Calculated properties

Y$_2$TiVO$_6$ (P2$_1$/c, No. 14) was studied in r²SCAN+U, where its n-type DOS effective mass equals 2.1 mₑ, its conduction band effective density of states N$_c$ at 300 K equals 7.8e+19 per cm³, its energy separation to the next conduction band of the same spin equals 0.18 eV, its effective mass of holes equals 5.7 mₑ, its valence band DOS mass equals 9.6 mₑ and its effective DOS N$_v$ (T = 300 K) equals 7.4e+20 per cm³.